{"compound": "amorphous mixed oxide of indium, gallium and zinc in the atomic proportions 3:1:2", "system": "H atom (neighbours Zn at 1.73 Å (which has 4 O), In at 1.87 Å (5 O); nearest O at 2.36 and 2.39 Å) at interstitial H (charge 0; as H on metal; nearest metals Zn at 1.7 Å, In at 1.9 Å, In at 2.8 Å, Zn at 2.9 Å and Zn at 3.0 Å)", "method": "DFT-r2SCAN", "remark": "a learned potential made the glass; the structure isn't a minimum in HSE06; this form is never the stable one in HSE06", "site-projected s spin magnetisation (PAW sphere) [electrons]": 0.093}
{"compound": "amorphous Ga-Zn mixed oxide with a molar Ga-to-Zn ratio of 1:1", "system": "Zn atom (neighbours O at 1.90, 1.97 and 1.99 Å; nearest metal Ga at 2.90 Å; 1.87 Å from the defect) with the most spin in its sphere at an O vacancy (charge +1; the missing O was bonded to 1 Ga and 3 Zn; nearest metals Zn at 1.9 Å, Zn at 1.9 Å, Ga at 2.0 Å, Zn at 2.1 Å and Zn at 3.7 Å)", "method": "HSE06 on r2SCAN geometries", "remark": "a learned potential made the glass; this form is never the stable one in HSE06", "site-projected s spin magnetisation (PAW sphere) [electrons]": 0.032, "p-electron spin moment of the atom within its PAW sphere [electrons]": 0.035, "d-orbital spin population in the atom's PAW sphere [electrons]": 0.007}
{"compound": "InGaZnO4 (amorphous, low density, 5.24 g/cm³)", "system": "Ga atom (neighbours O at 1.82, 1.86 and 1.94 Å; nearest metal Zn at 2.83 Å; 1.87 Å from the defect) with the most spin in its sphere at an O vacancy (charge +1; the missing O was bonded to 1 Ga and 2 Zn; nearest metals Ga at 1.9 Å, Zn at 2.3 Å, Zn at 2.3 Å, Zn at 3.1 Å and In at 3.7 Å)", "method": "LAK on r2SCAN geometries", "remark": "a learned potential made the glass; this form is never the stable one in HSE06", "site-projected s spin magnetisation (PAW sphere) [electrons]": 0.144, "p-electron spin moment of the atom within its PAW sphere [electrons]": 0.111, "d-orbital spin population in the atom's PAW sphere [electrons]": 0.002}
{"compound": "amorphous In-Ga-Zn oxide (In:Ga:Zn = 2:1:2)", "system": "O atom (neighbours Zn at 2.05 Å (which has 4 O), In at 2.16 Å (5 O), In at 2.28 Å (5 O), In at 2.38 Å (5 O); 2.35 Å from the defect) with the most spin in its sphere at interstitial H (charge 0; as H on metal; nearest metals Zn at 1.7 Å, In at 2.0 Å, Zn at 3.1 Å, In at 3.2 Å and Ga at 3.3 Å)", "method": "HSE06 on r2SCAN geometries", "remark": "a learned potential made the glass; the structure isn't a minimum in HSE06; this form is never the stable one in HSE06", "site-projected s spin magnetisation (PAW sphere) [electrons]": 0.005, "p-electron spin moment of the atom within its PAW sphere [electrons]": 0.202}
{"compound": "amorphous In-Ga-Zn oxide (In:Ga:Zn = 1:3:2)", "system": "In atom (neighbours O at 2.04, 2.07, 2.09 and 2.14 Å; nearest metal Zn at 3.29 Å; 2.37 Å from the defect) at an O vacancy (charge +1; the missing O was bonded to 2 In, 1 Ga and 1 Zn; nearest metals In at 2.1 Å, Zn at 2.2 Å, In at 2.4 Å, Ga at 3.0 Å and Zn at 3.1 Å)", "method": "LAK on r2SCAN geometries", "remark": "a learned potential made the glass; this form is never the stable one in HSE06", "site-projected s spin magnetisation (PAW sphere) [electrons]": 0.004, "p-electron spin moment of the atom within its PAW sphere [electrons]": 0.003, "d-orbital spin population in the atom's PAW sphere [electrons]": 0.003}
{"compound": "amorphous mixed oxide of indium, gallium and zinc in the atomic proportions 1:2:1", "system": "In atom (neighbours O at 2.05, 2.07, 2.21 and 2.46 Å; nearest metal Ga at 3.00 Å; 3.46 Å from the defect) with the most spin in its sphere at an O vacancy holding one H (charge 0; as H on metal; the missing O was bonded to 1 In and 2 Ga; nearest metals Ga at 1.9 Å, Ga at 1.9 Å, Zn at 3.0 Å, Ga at 3.1 Å and Ga at 3.2 Å)", "method": "HSE06 on r2SCAN geometries", "remark": "a learned potential made the glass; this form is never the stable one in HSE06", "site-projected s spin magnetisation (PAW sphere) [electrons]": 0.192, "p-electron spin moment of the atom within its PAW sphere [electrons]": 0.083, "d-orbital spin population in the atom's PAW sphere [electrons]": 0.001}
{"compound": "amorphous mixed oxide of indium, gallium and zinc in the atomic proportions 4:1:1", "system": "O atom (neighbours Zn at 2.05 Å (which has 4 O), Zn at 2.08 Å (4 O), In at 2.17 Å (3 O), In at 2.22 Å (6 O); 3.12 Å from the defect) at an O vacancy (charge +1; the missing O was bonded to 2 In and 1 Ga; nearest metals In at 1.5 Å, Ga at 2.6 Å, In at 2.7 Å, Zn at 3.2 Å and In at 4.7 Å)", "method": "HSE06 on r2SCAN geometries", "remark": "a learned potential made the glass; this form is never the stable one in HSE06", "site-projected s spin magnetisation (PAW sphere) [electrons]": 0.006, "p-electron spin moment of the atom within its PAW sphere [electrons]": 0.058}
{"compound": "amorphous mixed oxide of indium, gallium and zinc in the atomic proportions 3:2:1", "system": "O atom (neighbours In at 2.07 Å (which has 4 O), In at 2.26 Å (6 O), In at 2.30 Å (5 O), In at 2.33 Å (5 O); 2.94 Å from the defect) at an O vacancy (charge +1; the missing O was bonded to 3 In; nearest metals In at 2.1 Å, In at 2.4 Å, In at 3.2 Å, In at 3.3 Å and Ga at 3.5 Å)", "method": "LAK on r2SCAN geometries", "remark": "a learned potential made the glass; it may ionize in a larger cell; this form is never the stable one in HSE06", "site-projected s spin magnetisation (PAW sphere) [electrons]": 0.010, "p-electron spin moment of the atom within its PAW sphere [electrons]": 0.019}
{"compound": "amorphous In-Ga-Zn oxide (In:Ga:Zn = 2:1:1)", "system": "O atom (neighbours Ga at 1.92 Å (which has 5 O), In at 2.22 Å (6 O), In at 2.32 Å (6 O), In at 2.39 Å (5 O); 2.55 Å from the defect) at interstitial H (charge 0; as H on metal; nearest metals Ga at 1.9 Å, Zn at 2.6 Å, Ga at 2.7 Å, Ga at 2.8 Å and In at 2.9 Å)", "method": "DFT-r2SCAN", "remark": "a learned potential made the glass; this form is never the stable one in HSE06", "site-projected s spin magnetisation (PAW sphere) [electrons]": 0.001, "p-electron spin moment of the atom within its PAW sphere [electrons]": 0.031}
{"compound": "amorphous mixed oxide of indium, gallium and zinc in the atomic proportions 1:3:6", "system": "Ga atom (neighbours O at 1.83, 1.84 and 1.92 Å; nearest metal Ga at 2.95 Å; 1.56 Å from the defect) with the most spin in its sphere at an O vacancy (charge +1; the missing O was bonded to 2 Ga and 1 Zn; nearest metals Ga at 1.5 Å, Ga at 1.6 Å, Zn at 3.0 Å, Zn at 3.1 Å and Zn at 3.5 Å)", "method": "DFT-r2SCAN", "remark": "a learned potential made the glass; this form is never the stable one in HSE06", "site-projected s spin magnetisation (PAW sphere) [electrons]": 0.077, "p-electron spin moment of the atom within its PAW sphere [electrons]": 0.084, "d-orbital spin population in the atom's PAW sphere [electrons]": 0.010}
{"compound": "amorphous mixed oxide of indium, gallium and zinc in the atomic proportions 1:4:1", "system": "In atom (neighbours O at 2.03, 2.12, 2.24 and 2.25 Å; nearest metal Ga at 3.11 Å; 1.9 Å from the defect) at an O vacancy (charge +1; the missing O was bonded to 1 In and 1 Ga; nearest metals Ga at 1.9 Å, In at 1.9 Å, Ga at 2.7 Å, Zn at 3.0 Å and Ga at 3.6 Å)", "method": "DFT-r2SCAN", "remark": "a learned potential made the glass; this form is never the stable one in HSE06", "site-projected s spin magnetisation (PAW sphere) [electrons]": 0.057, "p-electron spin moment of the atom within its PAW sphere [electrons]": 0.054, "d-orbital spin population in the atom's PAW sphere [electrons]": 0.009}
{"compound": "amorphous mixed oxide of indium, gallium and zinc in the atomic proportions 4:2:3", "system": "In atom (neighbours O at 2.14, 2.15, 2.18 and 2.21 Å; nearest metal In at 3.09 Å; 1.96 Å from the defect) with the most spin in its sphere at an O vacancy (charge +1; the missing O was bonded to 2 In and 1 Zn; nearest metals In at 2.0 Å, Zn at 2.1 Å, In at 2.2 Å, Ga at 3.5 Å and In at 3.5 Å)", "method": "HSE06 on r2SCAN geometries", "remark": "a learned potential made the glass; it may ionize in a larger cell; this form is never the stable one in HSE06", "site-projected s spin magnetisation (PAW sphere) [electrons]": 0.122, "p-electron spin moment of the atom within its PAW sphere [electrons]": 0.049, "d-orbital spin population in the atom's PAW sphere [electrons]": 0.007}
{"compound": "amorphous Ga-Zn mixed oxide with a molar Ga-to-Zn ratio of 5:1", "system": "Zn atom (neighbours O at 1.93, 1.96, 2.02 and 2.24 Å; nearest metal Ga at 2.89 Å; 4.42 Å from the defect) at an O vacancy holding one H (charge 0; as H on metal; the missing O was bonded to 3 Ga; nearest metals Ga at 1.9 Å, Ga at 1.9 Å, Ga at 2.0 Å, Ga at 3.6 Å and Zn at 3.7 Å)", "method": "HSE06 on r2SCAN geometries", "remark": "a learned potential made the glass; this form is never the stable one in HSE06", "site-projected s spin magnetisation (PAW sphere) [electrons]": 0.003, "p-electron spin moment of the atom within its PAW sphere [electrons]": 0.002, "d-orbital spin population in the atom's PAW sphere [electrons]": 0.002}
{"compound": "amorphous In-Ga mixed oxide with a molar In-to-Ga ratio of 1:1", "system": "O atom (neighbours Ga at 1.85 Å (which has 5 O), In at 2.09 Å (5 O), In at 2.18 Å (6 O); 3.73 Å from the defect) at an O vacancy (charge +1; the missing O was bonded to 3 In; nearest metals In at 2.0 Å, In at 2.1 Å, In at 2.5 Å, Ga at 3.4 Å and In at 3.4 Å)", "method": "LAK on r2SCAN geometries", "remark": "a learned potential made the glass; this form is never the stable one in HSE06", "site-projected s spin magnetisation (PAW sphere) [electrons]": 0.004, "p-electron spin moment of the atom within its PAW sphere [electrons]": 0.046}
{"compound": "amorphous Ga-Zn mixed oxide with a molar Ga-to-Zn ratio of 1:2", "system": "Zn atom (neighbours O at 1.85, 1.94, 1.96 and 2.06 Å; nearest metal Zn at 2.75 Å; 4.87 Å from the defect) at an O vacancy holding one H (charge 0; as H on metal; the missing O was bonded to 2 Ga and 1 Zn; nearest metals Zn at 1.6 Å, Ga at 1.8 Å, Zn at 3.0 Å, Ga at 3.0 Å and Zn at 3.4 Å)", "method": "DFT-r2SCAN", "remark": "a learned potential made the glass; this form is never the stable one in HSE06", "site-projected s spin magnetisation (PAW sphere) [electrons]": -0.001, "p-electron spin moment of the atom within its PAW sphere [electrons]": -0.001, "d-orbital spin population in the atom's PAW sphere [electrons]": 0.003}
{"compound": "amorphous mixed oxide of indium, gallium and zinc in the atomic proportions 1:1:2", "system": "In atom (neighbours O at 2.09, 2.14, 2.14, 2.14, 2.27 and 2.59 Å; nearest metal In at 3.03 Å; 3.8 Å from the defect) at an O vacancy (charge +1; the missing O was bonded to 1 In, 1 Ga and 2 Zn; nearest metals Zn at 1.8 Å, Zn at 2.1 Å, In at 2.1 Å, Ga at 2.4 Å and Zn at 3.5 Å)", "method": "DFT-r2SCAN", "remark": "a learned potential made the glass; it may ionize in a larger cell; this form is never the stable one in HSE06", "site-projected s spin magnetisation (PAW sphere) [electrons]": 0.003, "p-electron spin moment of the atom within its PAW sphere [electrons]": 0.000, "d-orbital spin population in the atom's PAW sphere [electrons]": 0.000}
{"compound": "amorphous In-Ga-Zn oxide (In:Ga:Zn = 2:3:1)", "system": "O atom (neighbours Zn at 1.95 Å (which has 4 O), In at 2.09 Å (4 O), In at 2.14 Å (5 O), In at 2.24 Å (7 O); 3.15 Å from the defect) at an O vacancy (charge +1; the missing O was bonded to 2 In, 1 Ga and 1 Zn; nearest metals Zn at 1.6 Å, In at 1.9 Å, In at 2.4 Å, Ga at 2.6 Å and Ga at 3.7 Å)", "method": "DFT-r2SCAN", "remark": "a learned potential made the glass; it may ionize in a larger cell; this form is never the stable one in HSE06", "site-projected s spin magnetisation (PAW sphere) [electrons]": 0.007, "p-electron spin moment of the atom within its PAW sphere [electrons]": 0.050}
{"compound": "amorphous In-Zn mixed oxide with a molar In-to-Zn ratio of 1:3", "system": "In atom (neighbours O at 2.09, 2.12, 2.14, 2.19 and 2.23 Å; nearest metal Zn at 2.98 Å; 2.37 Å from the defect) at an O vacancy holding one H (charge 0; as H on metal; the missing O was bonded to 2 In and 2 Zn; nearest metals Zn at 2.0 Å, In at 2.1 Å, In at 2.4 Å, Zn at 3.0 Å and Zn at 3.1 Å)", "method": "DFT-r2SCAN", "remark": "a learned potential made the glass; this form is never the stable one in HSE06", "site-projected s spin magnetisation (PAW sphere) [electrons]": -0.001, "p-electron spin moment of the atom within its PAW sphere [electrons]": -0.001, "d-orbital spin population in the atom's PAW sphere [electrons]": 0.000}
{"compound": "amorphous Ga2O3", "system": "Ga atom (neighbours O at 1.90, 1.93, 1.94, 1.98 and 2.01 Å; nearest metal Ga at 2.81 Å; 5.56 Å from the defect) at interstitial H (charge 0; as a hydroxyl; nearest metals Ga at 2.4 Å, Ga at 2.6 Å, Ga at 2.6 Å, Ga at 3.2 Å and Ga at 3.2 Å)", "method": "DFT-r2SCAN", "remark": "a learned potential made the glass; this form is never the stable one in HSE06", "site-projected s spin magnetisation (PAW sphere) [electrons]": 0.005, "p-electron spin moment of the atom within its PAW sphere [electrons]": 0.002, "d-orbital spin population in the atom's PAW sphere [electrons]": 0.001}